the reaction CH3OH(g) → 1/4 CO2(g) + 3/4 CH4(g) + 1/2 H2O(g) was studied in RPBE//rev-vdW-DF2 (remark: not checked against measurements), where its electronic reaction energy ΔEr equals -0.78 eV, its reaction free energy at 200 °C with each gas at 1 bar equals -1.09 eV, its reaction free energy at 300 °C with each gas at 1 bar equals -1.15 eV and its reaction free energy at 400 °C with each gas at 1 bar equals -1.20 eV.
the reaction 4 Al3Ti(s) + TiCpCl3(g) → 5 TiC(s) + 11 Al(s) + 1/2 [AlCl3]2(g) + 5/2 H2(g) was studied in RPBE//rev-vdW-DF2 (remark: this method missed its lab check, putting depositions too far uphill), where its electronic reaction energy ΔEr equals -0.78 eV, its reaction free energy at 200 °C with each gas at 1 bar equals -2.63 eV, its reaction free energy at 300 °C with each gas at 1 bar equals -2.88 eV and its reaction free energy at 400 °C with each gas at 1 bar equals -3.12 eV.
the reaction MoCl4(g) + 2 CH3CH(CH3)OH(g) → Mo(s) + 2 CH3C(CH3)O(g) + 4 HCl(g) was studied in optB88-vdW//rev-vdW-DF2 (remark: this method missed its lab check, putting depositions too far uphill), where its electronic reaction energy ΔEr equals 2.18 eV, its reaction free energy at 200 °C with each gas at 1 bar equals -0.27 eV, its reaction free energy at 300 °C with each gas at 1 bar equals -0.69 eV and its reaction free energy at 400 °C with each gas at 1 bar equals -1.11 eV.
Within rev-vdW-DF2, the reaction IrCl(CO)3(g) + 1/6 B2H6(g) → Ir(s) + 1/3 BCl3(g) + 3 CO(g) + 1/2 H2(g) (remark: this method missed its lab check, putting depositions too far uphill) is found to have an electronic reaction energy ΔEr of 1.47 eV, a reaction free energy at 200 °C with each gas at 1 bar of -0.42 eV, a reaction free energy at 300 °C with each gas at 1 bar of -0.76 eV and a reaction free energy at 400 °C with each gas at 1 bar of -1.11 eV.